## HfSe$_5$ [Cmcm, no. 63]
r²SCAN+rVV10 results
volume: 26 Å³/atom

## Pb$_2$P$_2$O$_7$ [P-1, no. 2]
HSE results
remark: without LO-TO splitting
highest zone-center phonon frequency: 1144 cm-1

## (110) CaGeO$_3$ perovskite surface [Pnma, no. 62]
r²SCAN results
surface energy: 1.2 J/m2

## (11-21) ZrOsGe surface [P-62m, no. 189]
RPBE results
adsorption energy of H by RPBE: -1.05 eV

## K$_2$Fe$_2$O(BO$_3$)$_2$ [P321, no. 150], neutral missing oxygen atom
r²SCAN+U results
change of the net moment by a vacancy: 0.00 μB

## (001) Ta$_8$Sn surface [I4/mmm, no. 139]
r²SCAN results
remark: on (001), nearest to Ta
barrier to splitting adsorbed H2O in r2SCAN: 0.15 eV
transition-state energy for splitting H2O in r2SCAN: -0.807 eV

## Fe47GaGe16 [I4/mmm]
r²SCAN results
bulk modulus: 158 GPa

## ScMoGe [Pnma, no. 62]
r²SCAN results
volume: 17 Å³/atom

## (010) Mg$_2$CdSe$_3$ surface [Cmc2$_1$, no. 36]
r²SCAN+rVV10 results
surface energy: 0.5 J/m2

## Sr3TeO6 [R-3]
HSE results
theoretical band gap: 5.2 eV

## ScCuSi [Pnma, no. 62]
r²SCAN results
bulk modulus: 121 GPa

## CaPdTeO$_6$ [P-31c, no. 163]
r²SCAN results
density: 5.28 g/cm³
energy above competing phases: -61 meV/atom
cohesive energy: 4.35 eV/atom